With DFT-HSE06, we obtain for L12 Rh3Ti (-1.5% uniaxial strain along [111]) a near-Fermi-level density of states (DOS, window half-width ≈ 0.2 eV) of 0.590 states/eV per atom, a ⟨vF⟩ of 5.651 10⁵ m/s, a strain energy per atom of 4.508 meV per atom and a uniaxial stress σ (positive in tension) of -7.122 GPa.

With PET-OMat-S (machine-learned potential), we obtain for hexagonal indium chloride (InCl) [P6_3/mmc, No. 194] a lowest zone-centre optic mode frequency (negative when imaginary) of -54.94 cm^-1.

With N12-SX, we obtain for high-temperature Ge3Ru2 a calculated bandgap energy of 1.02 eV. When it is measured, the band gap is 0.34 eV (tetragonal high-temperature phase, high-temperature phase, gap derived from resistivity, resistivity vs temperature).

With DFT-r2SCAN, we obtain for tetragonal gold tantalum fluoride (AuTaF6) [P4_2/mcm, No. 132] a lowest zone-centre optic mode frequency (negative when imaginary) of -38.75 cm^-1, an orientationally averaged electronic relative permittivity εr,∞ of 2.739, a long-wavelength index of refraction (isotropic average) of 1.655 and a linear birefringence (e-ray index minus o-ray index) of -0.007.